Simulation summary

B2GP-PLYP-D3(BJ)//ωB97X-D3(BJ) run on gas-phase ion-pair formation e⁻ + Sn(O)Me → SnO⁻ + CH3⁺ + e⁻ (remark: not checked against measurements) finished: thermochemical reaction threshold ΔE(0 K) = 9.40 eV
r2SCAN+rVV10 run on one Sb atom on free-standing graphene with a four-atom hole (one C and its three neighbours) whose 6 rim atoms each carry one H, where it lands, in a periodic sheet of 74 atoms finished: electron work function at the surface on the atom's side = 4.09 eV
r2SCAN run on indium zinc oxide (amorphous, 2 In per 1 Zn), O atom (bonded to 2 In and 2 Zn; 2.83 Å from the defect) at an O vacancy holding two H (charge 0; as two H on metals; the missing O was bonded to 2 In and 2 Zn; nearest metals In at 2.1 Å, Zn at 2.2 Å, Zn at 2.3 Å, In at 2.3 Å and Zn at 3.3 Å) (remark: such values missed their lab check; a learned potential made the glass) finished: nuclear quadrupole coupling constant C_Q of ¹⁷O = -1.54 MHz, asymmetry parameter η of the electric field gradient tensor = 0.79
r2SCAN+rVV10//rev-vdW-DF2 run on elementary step MoF5(ads) + Si(ads) → MoF4(ads) + SiF(ads) on the Si-terminated (110) surface of Mo3Si (remark: the same calculation in rev-vdW-DF2 missed its lab check; the path may rise further; only an estimate, as no saddle converged) finished: E_a relative to separately adsorbed reactants = 1.01 eV
r2SCAN+rVV10 run on antipolar Pbca phase of ZrO2 with Sc and Ta substituted on 3.12% and 3.12% of the cation sites, respectively, stress-free, one quasi-random Zr30ScTaO64 cell (remark: not checked against measurements) finished: smallest pseudocubic lattice constant = 5.025 angstrom, intermediate pseudo-cubic cell parameter = 5.077 angstrom, max(a_pc, b_pc, c_pc) = 5.252 angstrom
HSE06 on r2SCAN+rVV10 geometries run on freestanding (001)-oriented Hf0.5Zr0.5O2 thin film 6 cation layers thick, cut from the ferroelectric orthorhombic Pca2_1 phase, polar axis c, Hf and Zr in alternate planes, with 1 × (O added as a peroxide) on each face per 26 Å² cell, faces named by its polarization as cut (remark: not checked against measurements; the film left that phase as it relaxed, and what it became depends on the search; rough, as the bare film leaves this phase) finished: peroxide formation energy per added O, referenced to the clean slab and O2 (negative = exothermic) = 0.127 eV
ωB97M-V//ωB97X-D3(BJ) run on gaseous TaF4(OH), name: tetrafluoro(hydroxo)tantalum finished: Ta 5d character of the added electron's orbital in the geometry-optimised anion = 64 %, Ta 6s character of the added electron's orbital in the geometry-optimised anion = 13 %, F 2p character of the added electron's orbital in the geometry-optimised anion = 9 %, excess-electron orbital weight outside the occupied free-atom shells (relaxed anion) = 7 %, r_rms (added-electron orbital, anion at its optimized geometry) = 1.6 angstrom
r2SCAN run on cubic diamond (C), substitutional Cr atom (CrC) (remark: this charge state isn't settled) finished: shortest Cr–C bond length, q = +1 = 1.75 angstrom, off-center displacement of Cr (charge state +1) = 0.06 angstrom, shortest Cr–C bond length, q = 0 = 1.76 angstrom, off-center displacement of Cr (charge state 0) = 0.03 angstrom, shortest Cr–C bond length, q = -1 = 1.75 angstrom, off-center displacement of Cr (charge state -1) = 0.02 angstrom
r2SCAN run on A15 Nb3Os (Pm-3n), r2SCAN structure finished: specific Sharvin conductance, (001) plane = 0.644 ×10¹⁵ S/m², specific Sharvin conductance, (110) plane = 0.694 ×10¹⁵ S/m², specific Sharvin conductance, (111) plane = 0.726 ×10¹⁵ S/m²
PBE0-D3(BJ)//ωB97X-D3(BJ) run on the gas-phase dissociative ionization e⁻ + AlCl(OiPr) → AlCl + OiPr⁺ (rearranged) + 2 e⁻ (remark: not checked against measurements) finished: thermochemical reaction threshold ΔE(0 K) = 8.49 eV
HSE06 on r2SCAN geometries run on amorphous 1:3:6 indium-gallium-zinc oxide, O atom (bonded to 2 In and 2 Zn at 2.00 to 2.27 Å), defect-free, quenched sample 2 (remark: such values missed their lab check; a learned potential made the glass; the sign means little, as η is near 1) finished: nuclear quadrupole coupling constant C_Q of ¹⁷O = -2.11 MHz
r2SCAN on HSE06 geometries run on Si2N2O (Cmc21), vacancy of Si next to interstitial H, charge -2, spin 1/2, about C1 symmetry, nucleus: Si with 1 O at 1.62 Å and 3 N at 1.69 to 1.75 Å, 1.69 Å from the atom with the most spin finished: Voronoi atomic spin population ρ = -0.002 electrons
rev-vdW-DF2//r2SCAN+rVV10 run on H-passivated 4H-SiC(0001) with one H atom per top-layer Si, reaction Si-H* + aniline → Si-NHPh* + H2, 0.98 nm² cell (remark: not checked against measurements; on the hexagonally stacked one of this polytype's two terraces) finished: ΔE_rxn (separated reactants → adsorbed products) = -0.33 eV, energy of the separated products relative to the separated reactants = -0.27 eV, gaseous product desorption energy = 0.06 eV
rev-vdW-DF2 run on reaction Ru(PF3)5(g) + 15/2 N2H4(g) → Ru(s) + 15/2 N2(g) + 5 PH3(g) + 15 HF(g) (remark: this method missed its lab check, putting depositions too far uphill) finished: reaction energy from total electronic energies = 7.72 eV, free energy of reaction, ΔG_r, at 200 °C and a partial pressure of 1 bar for each gas = -8.24 eV, free energy of reaction, ΔG_r, at 300 °C and a partial pressure of 1 bar for each gas = -11.00 eV, free energy of reaction, ΔG_r, at 400 °C and a partial pressure of 1 bar for each gas = -13.79 eV
HSE06 run on one F atom replacing one O atom in amorphous In-Ga oxide (In:Ga atomic ratio 1:1), at an O site originally bonded to Ga at 1.82 Å, In at 2.03 Å, Ga at 2.11 Å, Fermi level at the conduction band minimum, against ½F2 and ½O2 (remark: a learned potential made the glass; not checked against measurements; one site in one model; the ion has left its site, so it's more like an interstitial near a neutral vacancy; includes a lasting rearrangement of the glass) finished: formation energy in charge state -1 = 0.17 eV
optB88-vdW//rev-vdW-DF2 run on reaction SiBr2N(CH3)2* → SiBrN(CH3)2* + Br* on Si-terminated ZrSi2(021) (axes c < a < b) (remark: not checked against measurements) finished: energy change of the surface reaction, each species adsorbed on its own = -0.71 eV